Simulation summary

Within r2SCAN meta-GGA, Ru$_3$HfB (Pm$\bar{3}$m) is found to have an atomic volume of 13.7 Å^3/atom. Within r2SCAN meta-GGA, V$_2$URaN$_6$ (P4/mmm) is found to have a theoretical density of 7.70 g/cm³ and an E$_{coh}$ of 5.71 eV per atom. Tl$_4$HSCl$_3$ (R3m) was studied in DD-r2SCANH with spin-orbit coupling, where its calculated band gap E$_g$ equals 2.60 eV. Within DFT (PBEsol), HgPt$_2$Li (P4/mmm) is found to have an E$_f$ of -0.34 eV per atom. Within r2SCAN+rVV10, Y$_2$CaPPo$_2$ (P$\bar{3}$m1) is found to have an E$_f$ of -1.61 eV per atom. Within DFT (PBEsol), Nb$_2$Na$_2$KO$_4$ (R$\bar{3}$m) is found to have an E$_f$ of -1.96 eV per atom. Within r2SCAN meta-GGA, LiPtSb (P63mc) is found to have a photon-energy span of the hyperbolic band of 0.00 eV, a C* of 23, a L* of 81, an a* of -5, a b* value of 22 and a lowest of the three principal plasma energies of 5.80 eV. Within Boltzmann equation in PET-MAD, on a structure that the potential relaxed and DFT didn't, ScTlNa$_2$O$_4$ (P2/c) (temperature: 300) is found to have an orientationally averaged κ$_{ph}$ at room temperature from the BTE with MLIP force constants of 3.12 W m-1 K-1, a BTE-calculated κ$_{latt}$ in the direction of easiest heat flow at room temperature (ML interatomic potential) of 3.83 W m-1 K-1, a lattice thermal conductivity along the least conductive direction at room temperature (BTE, machine-learned potential) of 2.26 W m-1 K-1, a highest-to-lowest directional ratio of lattice thermal conductivity κ$_l$ at room temperature obtained by solving the BTE with a machine learning potential (MLP) of 1.70, a directionally averaged lattice thermal conductivity κ$_L$ of the isotopically pure crystal at room temperature from the phonon BTE with an ML potential of 3.12 W m-1 K-1 and a mode-averaged relative phonon linewidth ⟨Γ/ω⟩ (MLFF + BTE, 300 K) of 3.2 %. Within r2SCAN+rVV10, TlGeI$_2$Br (Pc) is found to have a theoretical density of 5.44 g/cm³, an E$_{hull}$ (compound itself excluded from the hull) of 37 meV per atom and an E$_{coh}$ of 2.69 eV per atom. Within r2SCAN meta-GGA, IrCuBa$_2$N$_2$ (Pmmm) is found to have an E$_f$ of -0.53 eV per atom. BeReZr (Pnma) (temperature: 1600) was studied in PET-MAD, by classical dynamics at 300 K, where its linear thermal expansion coefficient at room temperature from molecular dynamics with a universal interatomic potential equals 9.0 ×10⁻⁶ K⁻¹. Within r2SCAN+rVV10, Sc$_2$Ag$_3$LuS$_6$ (P$\bar{3}$1m) is found to have an E$_f$ of -1.46 eV per atom.